{"compound": "thermal ALD of HfSi on Si-terminated HfSi(210) (axes b < c < a) from HfI4, then SiH2I2", "system": "doses: 10 Pa for 2 s then 100 Pa for 10 s, with 5 s purges", "method": "a mean-field microkinetic model on r2SCAN+rVV10//rev-vdW-DF2 (worse than guessing on published processes)", "remark": "this model missed its lab check; some by-products' volatility is assumed; no growth of HfSi; that may be false, as this functional puts deposition too far uphill", "net GPC (Hf, 100 °C) [atoms/nm²]": 0.00, "net GPC (Si, 100 °C) [atoms/nm²]": 0.00, "net GPC (Hf, 200 °C) [atoms/nm²]": 0.00, "net GPC (Si, 200 °C) [atoms/nm²]": 0.00, "net GPC (Hf, 300 °C) [atoms/nm²]": 0.00, "net GPC (Si, 300 °C) [atoms/nm²]": 0.00}